amorphous InGaZnO4 of low density (5.53 g/cm³), O atom (bonded to 2 In and 1 Ga; 2.40 Å from the defect) at interstitial H (charge +1; as a hydroxyl; nearest metals In at 2.5 Å, In at 2.6 Å, Ga at 2.9 Å, In at 3.2 Å and In at 3.5 Å) | HSE06 on r2SCAN geometries (remark: such values missed their lab check; a learned potential made the glass) | ¹⁷O quadrupole coupling constant (C_Q): 4.64 MHz
amorphous multicomponent oxide with In, Ga and Zn cations in a mole ratio of 1:3:6, O atom (bonded to 1 In, 2 Ga and 1 Zn; 3.43 Å from the defect) at an O vacancy (charge +2; the missing O was bonded to 2 Ga and 2 Zn; nearest metals Zn at 2.1 Å, Ga at 2.5 Å, Zn at 2.5 Å, Ga at 3.3 Å and Ga at 3.3 Å) | HSE06 on r2SCAN geometries (remark: such values missed their lab check; a learned potential made the glass; includes a lasting rearrangement of the glass) | ¹⁷O quadrupole coupling constant (C_Q): -1.48 MHz
non-crystalline Ga-Zn oxide of metal composition Ga:Zn = 5:1, O atom (bonded to 3 Ga; 2.51 Å from the defect) at interstitial H (charge -1; as a hydroxyl; nearest metals Ga at 2.5 Å, Zn at 2.6 Å, Ga at 2.7 Å, Zn at 2.8 Å and Ga at 3.0 Å) | LAK on r2SCAN geometries (remark: such values missed their lab check; a learned potential made the glass; metals trap two of the electrons) | ¹⁷O quadrupole coupling constant (C_Q): 5.95 MHz
amorphous Ga2O3, O atom (bonded to 4 Ga at 1.91 to 2.28 Å), defect-free, quenched sample 6 | r2SCAN (remark: such values missed their lab check; a learned potential made the glass) | ¹⁷O quadrupole coupling constant (C_Q): 3.87 MHz | EFG asymmetry parameter η: 0.83
amorphous multicomponent oxide with In, Ga and Zn cations in a mole ratio of 3:2:1, O atom (bonded to 2 In and 1 Ga; 2.68 Å from the defect) at interstitial H (charge -1; as H on metal; nearest metals Zn at 1.8 Å, In at 1.9 Å, Ga at 2.6 Å, Ga at 3.0 Å and In at 3.0 Å) | r2SCAN (remark: such values missed their lab check; a learned potential made the glass; usually not the lowest form at this charge) | ¹⁷O quadrupole coupling constant (C_Q): 4.77 MHz | EFG asymmetry parameter η: 0.35
non-crystalline Ga-Zn oxide of metal composition Ga:Zn = 1:1, O atom (bonded to 2 Ga and 1 Zn; 2.75 Å from the defect) at interstitial H (charge -1; as H on metal; nearest metals Zn at 1.6 Å, Zn at 1.8 Å, Ga at 3.1 Å, Ga at 3.1 Å and Zn at 3.3 Å) | HSE06 on r2SCAN geometries (remark: such values missed their lab check; a learned potential made the glass; usually not the lowest form at this charge) | ¹⁷O quadrupole coupling constant (C_Q): 5.28 MHz
amorphous In-Ga-Zn oxide (In:Ga:Zn = 2:1:2), O atom (bonded to 2 In and 2 Zn at 1.94 to 2.15 Å), defect-free, quenched sample 5 | HSE06 on r2SCAN geometries (remark: such values missed their lab check; a learned potential made the glass) | ¹⁷O quadrupole coupling constant (C_Q): -1.60 MHz
non-crystalline In-Ga oxide of metal composition In:Ga = 1:1, O atom (bonded to 3 Ga; 3.03 Å from the defect) at an O vacancy with one H 3.2 Å away (charge -1; as H on metal; the missing O was bonded to 3 In and 1 Ga; the metals nearest to the vacant site are Ga at 1.7 Å, In at 1.8 Å, In at 2.5 Å, Ga at 3.6 Å and Ga at 3.7 Å) | HSE06 on r2SCAN geometries (remark: such values missed their lab check; a learned potential made the glass; metals trap two of the electrons, and in HSE06 such forms are almost never as stable as charge +1) | ¹⁷O quadrupole coupling constant (C_Q): 5.79 MHz
amorphous In-Ga-Zn oxide (In:Ga:Zn = 2:3:1), O atom (bonded to 1 In and 2 Ga; 3.42 Å from the defect) at an O vacancy (charge +2; the missing O was bonded to 1 In and 2 Ga; nearest metals In at 2.0 Å, Ga at 2.3 Å, Ga at 2.5 Å, Ga at 3.5 Å and Ga at 3.7 Å) | HSE06 on r2SCAN geometries (remark: such values missed their lab check; a learned potential made the glass; includes a lasting rearrangement of the glass) | ¹⁷O quadrupole coupling constant (C_Q): 5.97 MHz
amorphous In-Ga oxide (In:Ga = 3:1), O atom (bonded to 4 In; 2.58 Å from the defect) at an O vacancy with one H 3.7 Å away (charge -1; as H on metal; the missing O was bonded to 2 In and 1 Ga; the metals nearest to the vacant site are In at 2.0 Å, In at 2.0 Å, In at 3.4 Å, In at 3.4 Å and In at 3.5 Å) | r2SCAN (remark: such values missed their lab check; a learned potential made the glass; metals trap two of the electrons, and in HSE06 such forms are almost never as stable as charge +1) | ¹⁷O quadrupole coupling constant (C_Q): -1.92 MHz | EFG asymmetry parameter η: 0.54
amorphous multicomponent oxide with In, Ga and Zn cations in a mole ratio of 1:2:1, O atom (bonded to 1 In, 1 Ga and 1 Zn; 2.19 Å from the defect) at interstitial H (charge +1; as a hydroxyl; nearest metals Ga at 2.5 Å, Ga at 2.5 Å, Zn at 2.9 Å, In at 3.0 Å and In at 3.9 Å) | LAK on r2SCAN geometries (remark: such values missed their lab check; a learned potential made the glass) | ¹⁷O quadrupole coupling constant (C_Q): 4.12 MHz
non-crystalline In-Zn oxide of metal composition In:Zn = 1:1, O atom (bonded to 1 In and 2 Zn at 1.89 to 2.11 Å), quenched sample no. 7, free of defects | r2SCAN (remark: such values missed their lab check; a learned potential made the glass) | ¹⁷O quadrupole coupling constant (C_Q): -4.43 MHz | EFG asymmetry parameter η: 0.52
non-crystalline In-Ga oxide of metal composition In:Ga = 2:1, O atom (bonded to 2 In and 1 Ga; 3.16 Å from the defect) at an O vacancy (charge +2; the missing O was bonded to 1 In and 2 Ga; nearest metals Ga at 2.6 Å, In at 2.7 Å, In at 2.9 Å, Ga at 2.9 Å and Ga at 3.5 Å) | r2SCAN (remark: such values missed their lab check; a learned potential made the glass; includes a lasting rearrangement of the glass) | ¹⁷O quadrupole coupling constant (C_Q): 5.62 MHz | EFG asymmetry parameter η: 0.33
amorphous Ga-Zn oxide (Ga:Zn = 2:1), O atom (bonded to 2 Ga and 1 Zn; 2.89 Å from the defect) at an O vacancy (charge 0; the missing O was bonded to 2 Ga and 1 Zn; nearest metals Ga at 1.5 Å, Ga at 1.6 Å, Zn at 2.4 Å, Zn at 3.1 Å and Ga at 3.2 Å) | LAK on r2SCAN geometries (remark: such values missed their lab check; a learned potential made the glass) | ¹⁷O quadrupole coupling constant (C_Q): 4.68 MHz
amorphous In-Zn oxide (In:Zn = 1:5), O atom (bonded to 1 In and 2 Zn; to 2 In and 2 Zn without the defect; 2.03 Å from the defect) at an O vacancy (charge +2; the missing O was bonded to 2 In and 2 Zn; nearest metals In at 2.4 Å, In at 2.5 Å, Zn at 2.6 Å, Zn at 2.6 Å and Zn at 3.4 Å) | LAK on r2SCAN geometries (remark: such values missed their lab check; a learned potential made the glass) | ¹⁷O quadrupole coupling constant (C_Q): -2.82 MHz
non-crystalline In-Zn oxide of metal composition In:Zn = 2:1, O atom (bonded to 4 In at 2.07 to 2.22 Å), quenched sample no. 4, free of defects | r2SCAN (remark: such values missed their lab check; a learned potential made the glass; the sign means little, as η is near 1) | ¹⁷O quadrupole coupling constant (C_Q): 1.38 MHz | EFG asymmetry parameter η: 0.91
amorphous multicomponent oxide with In, Ga and Zn cations in a mole ratio of 5:1:6, O atom (neighbours Ga at 1.88 Å (which has 4 O), Ga at 1.88 Å (4 O), In at 2.37 Å (5 O), In at 2.48 Å (6 O); 2.46 Å from the defect) at interstitial H (charge -1; as H on metal; nearest metals In at 1.8 Å, Ga at 2.2 Å, Zn at 2.6 Å, Zn at 2.7 Å and Ga at 2.9 Å) | r2SCAN (remark: such values missed their lab check; a learned potential made the glass; usually not the lowest form at this charge) | ¹⁷O quadrupole coupling constant (C_Q): -3.30 MHz | EFG asymmetry parameter η: 0.85
amorphous In-Ga-Zn oxide (In:Ga:Zn = 3:1:1), O atom (bonded to 4 In at 2.12 to 2.25 Å), defect-free, quenched sample 8 | r2SCAN (remark: such values missed their lab check; a learned potential made the glass; the sign means little, as η is near 1) | ¹⁷O quadrupole coupling constant (C_Q): -3.31 MHz | EFG asymmetry parameter η: 0.95
amorphous In-Ga-Zn oxide (In:Ga:Zn = 10:1:1), O atom (bonded to 3 In at 2.07 to 2.12 Å) (the higher in coupling of 2 such), defect-free, quenched sample 6 | r2SCAN (remark: such values missed their lab check; a learned potential made the glass) | ¹⁷O quadrupole coupling constant (C_Q): 2.45 MHz | EFG asymmetry parameter η: 0.41
amorphous In-Ga-Zn oxide (In:Ga:Zn = 1:4:1), O atom (bonded to 2 In and 2 Ga; 3.51 Å from the defect) at interstitial H (charge +1; as a hydroxyl; nearest metals Zn at 2.4 Å, In at 2.7 Å, In at 2.8 Å, Zn at 2.9 Å and Ga at 3.2 Å) | LAK on r2SCAN geometries (remark: such values missed their lab check; a learned potential made the glass) | ¹⁷O quadrupole coupling constant (C_Q): 1.48 MHz
non-crystalline Ga-Zn oxide of metal composition Ga:Zn = 1:5, O atom (bonded to 1 Ga and 3 Zn; 2.81 Å from the defect) at an O vacancy with one H 2.1 Å away (charge -1; as H on metal; the missing O was bonded to 1 Ga and 2 Zn; the metals nearest to the vacant site are Ga at 1.4 Å, Zn at 1.7 Å, Zn at 1.7 Å, Zn at 2.9 Å and Ga at 3.2 Å) | HSE06 on r2SCAN geometries (remark: such values missed their lab check; a learned potential made the glass; metals trap two of the electrons, and in HSE06 such forms are almost never as stable as charge +1) | ¹⁷O quadrupole coupling constant (C_Q): -2.80 MHz
amorphous multicomponent oxide with In, Ga and Zn cations in a mole ratio of 3:1:2, O atom (bonded to 2 In and 2 Zn; 3.45 Å from the defect) at an O vacancy (charge +2; the missing O was bonded to 2 In, 1 Ga and 1 Zn; nearest metals In at 1.9 Å, Ga at 2.0 Å, In at 2.6 Å, In at 2.9 Å and Zn at 3.2 Å) | LAK on r2SCAN geometries (remark: such values missed their lab check; a learned potential made the glass; includes a lasting rearrangement of the glass) | ¹⁷O quadrupole coupling constant (C_Q): 2.37 MHz
non-crystalline In-Ga oxide of metal composition In:Ga = 1:5, O atom (bonded to 3 Ga at 1.85 to 1.98 Å), quenched sample no. 8, free of defects | HSE06 on r2SCAN geometries (remark: such values missed their lab check; a learned potential made the glass) | ¹⁷O quadrupole coupling constant (C_Q): 5.42 MHz
amorphous Ga-Zn oxide (Ga:Zn = 1:2), O atom (bonded to 1 Ga and 2 Zn; 3.88 Å from the defect) at an O vacancy holding one H (charge +1; as H on metal; the missing O was bonded to 1 Ga and 3 Zn; nearest metals Ga at 1.8 Å, Zn at 2.3 Å, Zn at 2.4 Å, Zn at 2.5 Å and Zn at 3.6 Å) | r2SCAN (remark: such values missed their lab check; a learned potential made the glass) | ¹⁷O quadrupole coupling constant (C_Q): 5.36 MHz | EFG asymmetry parameter η: 0.61
amorphous multicomponent oxide with In, Ga and Zn cations in a mole ratio of 2:1:3, O atom (bonded to 2 In, 1 Ga and 1 Zn; 3.74 Å from the defect) at interstitial H (charge -1; as H on metal; nearest metals In at 1.9 Å, In at 2.0 Å, In at 3.0 Å, Zn at 3.5 Å and Zn at 3.6 Å) | HSE06 on r2SCAN geometries (remark: such values missed their lab check; a learned potential made the glass; usually not the lowest form at this charge; includes a lasting rearrangement of the glass) | ¹⁷O quadrupole coupling constant (C_Q): -1.86 MHz
amorphous In-Zn oxide (In:Zn = 5:1), O atom (bonded to 3 In; 3.06 Å from the defect) at an O vacancy holding one H (charge +1; as H on metal; the missing O was bonded to 3 In and 1 Zn; nearest metals In at 2.1 Å, In at 2.2 Å, In at 2.6 Å, Zn at 3.3 Å and In at 3.4 Å) | HSE06 on r2SCAN geometries (remark: such values missed their lab check; a learned potential made the glass) | ¹⁷O quadrupole coupling constant (C_Q): 5.72 MHz
non-crystalline In-Ga oxide of metal composition In:Ga = 1:2, O atom (bonded to 1 In and 2 Ga at 1.83 to 2.05 Å), quenched sample no. 6, free of defects | HSE06 on r2SCAN geometries (remark: such values missed their lab check; a learned potential made the glass) | ¹⁷O quadrupole coupling constant (C_Q): 5.94 MHz